{"compound": "SbI3 (antimony(III) iodide)", "system": "2D sheet", "method": "PBE", "average in-plane Young's modulus of the sheet [N/m]": 10.71}
{"compound": "Al4HfZrC5", "space_group": "R3m", "system": "neutral Hf-on-Al antisite defect (HfAl) (site 2 of 4), supercell of 33 atoms", "method": "LDA", "average DOS within approximately ±0.4 eV of the Fermi level [states/eV per atom]": 0.115}